Task: estimate the RPBE result for F segregated at the Σ9 (114)[1$\bar{1}$0] symmetric tilt grain boundary in fcc Ir (area per solute atom of 1.25 nm²) (remark: the same calculation in r2SCAN missed its lab check).
Answer: energy change on moving the solute from a substitutional site in bulk Ir to the most stable segregation site -1.54 eV

Q: What does r²SCAN give for Al at the coincidence interface of Ir(111) with β-Si3N4(0001) (most stable interstitial site, one solute atom per 1.60 nm², matched at 25:3 surface cells, rotated by 30°, Si3N4 strained by 3.2% and 3.2%) (remark: not checked against measurements; an idealized interface, with no sites tried inside the Si3N4)?
A: The impurity segregation energy with respect to the substitutional position in bulk Ir (negative = attractive) is -0.66 eV.

Q: What does PBEsol give for O at the coincidence interface of Ir(111) with O-terminated α-quartz SiO2(0001) (one solute atom per 0.83 nm², with SiO$_{2}$ strained -0.4% and -0.4% to fit a 13:4 surface-cell match at 13.9° rotation) (remark: not checked against measurements; an idealized interface, with no sites tried inside the SiO2; the partner has distorted)?
A: The energy change on moving the solute from a substitutional site in bulk Ir to the most stable segregation site is -3.05 eV.

Task: estimate the PBEsol result for Mn at the coincidence interface of Ir(111) with Ti-terminated TiN(111) (one solute atom per 1.02 nm², matched at 16:13 surface cells, rotated by 13.9°, TiN strained by 0.8% and 0.8%) (remark: not checked against measurements; an idealized interface, with no sites tried inside the TiN).
Answer: energy change on moving the solute from a substitutional site in bulk Ir to the most stable segregation site 0.08 eV

Q: What does r²SCAN give for sulfur at the coincidence-lattice interface of iridium (111) with the tantalum-terminated (0001) face of WC-type TaN (solute on an Ir site, 1.1 Å from the interface, 1.02 nm²/solute, 16:13 matched surface cells, rotated 13.9°, TaN strained by 2.7%/2.7%) (remark: not checked against measurements; an idealized interface, with no sites tried inside the TaN)?
A: The impurity segregation energy with respect to the substitutional position in bulk Ir (negative = attractive) is -0.50 eV.